PET-OMAD-S (machine-learned potential) gives ordered Ta0.25Nb0.75N (space group Pmm2, orthorhombic) a bulk modulus B_0 of 300 GPa. PET-OMAD-S (machine-learned potential) predicts that RuCuAl4 (space group P4/mmm) has a bulk modulus B_0 of 104 GPa.